Computed values

HSE06-D3(BJ)//r²SCAN+rVV10 predicts that the reaction O-H* + Al(iBu)3 → O-Al(iBu)2* + isobutane (first ligand exchange) on hydroxylated α-Al2O3(0001) (15.3 bridging OH nm⁻²) (slab area 1.37 nm² per cell) has a computed pre-reaction bandgap of the thin slab with surface states included of 5.65 eV, a vacuum-referenced highest occupied level of the unreacted slab of -6.32 eV, a slab LUMO energy relative to vacuum before the reaction step of -0.67 eV, a computed energy gap of the thin slab including surface states at the reaction's saddle point of 4.75 eV, a computed post-reaction bandgap of the thin slab with surface states included and any volatile product desorbed of 5.06 eV and an E_HOMO − E_vac of the slab after the reaction step with any gaseous product removed of -6.09 eV.

HSE06-D3(BJ)//r²SCAN+rVV10 predicts that the etch step (*Si)(*SiH)2SiH → the surface without it + SiH2(g) (SiH2 leaving, with its neighbour's H) on (110) surface of silicon with every outermost atom terminated by a single hydrogen atom (supercell cross-section 1.25 nm²) (remark: for the first to leave a perfect terrace; its k-points omit Γ, so the gap may be too wide) has a computed HOMO–LUMO gap of the thin slab after the step (including surface states, any gaseous product removed) of 1.63 eV, a vacuum-referenced energy of the slab's highest occupied state after reaction and desorption of any volatile product of -5.54 eV and a vacuum-referenced energy of the slab's lowest unoccupied state after reaction and desorption of any volatile product of -3.90 eV.